[OFR2] BaNiO₃ (P6₃mc), point defect Rb_{Ba}, substituted fraction x = 1/6 (remark: doubtful): ΔE_sub = 4.44 eV
[vdW-DF-cx] rock-salt CaO, point defect In_{Ca}, substituted fraction x = 1/27 (remark: doubtful: it includes the strain energy of another functional's geometry): ΔE_sub = 4.75 eV
[r2SCAN meta-GGA] Sr₃Ga₈ (C2/m), point defect Si_{Ga} (site 2 of 4), substituted fraction x = 1/24: ΔE_sub = 0.04 eV
[WC] Ba₂Se₃S (P1), point defect As_{Se} (site 2 of 3), substituted fraction x = 1/18 (remark: doubtful: it includes the strain energy of another functional's geometry): ΔE_sub = 1.31 eV
[HSE06 hybrid DFT] Sc₆WSb₂ (P31m), point defect Y_{Sc} (11-fold site), substituted fraction x = 1/18 (remark: doubtful: it includes the strain energy of another functional's geometry): ΔE_sub = -0.25 eV
[HSE06 hybrid DFT] WPt₆Au (P4/mmm), point defect Cu_{Au}, substituted fraction x = 1/4: ΔE_sub = -0.58 eV
[MACE-MPA-0 (machine-learned potential)] CaNbPd₆ (P4/mmm), point defect Mg_{Ca}, substituted fraction x = 1/4: ΔE_sub = 0.15 eV
[optB88-vdW] Au₄Cu₄Ge (I4/mmm), point defect In_{Au}, substituted fraction x = 1/12 (remark: doubtful: it includes the strain energy of another functional's geometry): ΔE_sub = 0.15 eV
[r2SCAN+D3(BJ)] NbMo₃Se₈ (P6̄m2), point defect S_{Se} (site 2 of 4), substituted fraction x = 1/24: ΔE_sub = -0.38 eV
[GGA-PBEsol] Ca₃MgPd₈ (R3m), point defect Hf_{Ca} (next to 3 Ca, 1 Mg and 12 Pd), substituted fraction x = 1/12: ΔE_sub = 0.66 eV
[mBEEF] pyrite-type SiN₂, point defect As_{Si}, substituted fraction x = 1/8: ΔE_sub = 5.89 eV
[GGA-PBEsol] FeCo₃PtNi₃ (R3̄m), point defect Mn_{Fe}, substituted fraction x = 1/4: ΔE_sub = 0.15 eV
[r2SCAN meta-GGA] GeSi₂C₂Sn (P6₃mc), point defect Sb_{Sn}, substituted fraction x = 1/8: ΔE_sub = 1.82 eV
[DFT-LDA] TiNiAl5 (R3m), Ta substituting for Ti, 1 in 4 (remark: doubtful: it includes the strain energy of another functional's geometry): ΔE_sub = 0.24 eV
[r2SCAN meta-GGA] Zr3GeO8 (I-42m), P substituting for Ge, 1 in 4: ΔE_sub = 0.64 eV
[DFT-LDA] zinc-blende InAs (F-43m), Sb substituting for In, 1 in 16 (remark: doubtful): ΔE_sub = 1.72 eV
[r2SCAN meta-GGA] Nb₃Rh (Pm3̄n), point defect Ni_{Rh}, substituted fraction x = 1/8: ΔE_sub = 1.05 eV
[r2SCAN+SOC] Mg₆Pt₅Au (P2/m), point defect Sn_{Mg} (next to 2 Au, 4 Mg and 6 Pt), substituted fraction x = 1/12 (remark: doubtful: it includes the strain energy of another functional's geometry): ΔE_sub = 1.14 eV
[GGA-PBEsol] Ga2AlN3 (Cc), Mn substituting for Al, 1 in 6: ΔE_sub = 3.73 eV
[PET-OMat-S (machine-learned potential)] Zr₈C₃N₄O (R3̄m), point defect B_{C}, substituted fraction x = 1/6: ΔE_sub = 0.85 eV
[HSE06 hybrid DFT] Zr2PdAu (P4/mmm), Cu substituting for Au, 1 in 8: ΔE_sub = 0.93 eV
[r2SCAN meta-GGA] SnGe₁₁ (R3), point defect P_{Ge} (site 2 of 7), substituted fraction x = 1/44 (remark: doubtful): ΔE_sub = 0.65 eV
[DFT-LDA] HfTiAl2 (P4/mmm), Zr substituting for Hf, 1 in 8 (remark: doubtful: it includes the strain energy of another functional's geometry): ΔE_sub = -0.17 eV
[GGA-PBEsol] chalcopyrite AgGaS₂, point defect Sc_{Ag}, substituted fraction x = 1/16: ΔE_sub = -0.77 eV